{"formula": "Ti3NbCo8 intermetallic", "sg": "Cm", "case": "Vac_Ti^{×} center (next to 12 Co, 3 Nb and 1 Ti), 36-atom simulation cell", "xc": "SOGGA11", "density of states within about 0.4 eV of the Fermi energy [states/eV per atom]": 1.437}
{"formula": "Ru9Zn7Sb8 (ruthenium zinc antimonide)", "sg": "Fm-3m", "case": "Sn_Sb center (4-fold site), 1-in-8 replacement", "xc": "r²SCAN", "density of states within about 0.4 eV of the Fermi energy [states/eV per atom]": 0.700}
{"formula": "Tl2TaCl6 (thallium tantalum chloride)", "sg": "P-3m1", "xc": "LDA", "density of states within about 0.4 eV of the Fermi energy [states/eV per atom]": 0.635}
{"formula": "Ca2CuAgCoO2S2", "sg": "I-4m2", "xc": "BEEF-vdW", "density of states within about 0.4 eV of the Fermi energy [states/eV per atom]": 0.397, "DOS spin polarization near E_F [%]": -77.05}
{"formula": "V3Rh2", "sg": "Fmmm", "xc": "r²SCAN", "density of states within about 0.4 eV of the Fermi energy [states/eV per atom]": 1.049}
{"formula": "La3Al4Si6 (lanthanum aluminum silicide)", "sg": "P-3m1", "xc": "HSE", "density of states within about 0.4 eV of the Fermi energy [states/eV per atom]": 0.287}
{"formula": "Ca2MgCu3As4 (calcium magnesium copper arsenide)", "sg": "C222", "xc": "HISS", "density of states within about 0.4 eV of the Fermi energy [states/eV per atom]": 0.074}
{"formula": "TiMoC (titanium molybdenum carbide)", "sg": "R3m", "case": "S_C center (site 2 of 2), 1-in-8 replacement", "xc": "r2SCAN+SOC", "density of states within about 0.4 eV of the Fermi energy [states/eV per atom]": 0.678}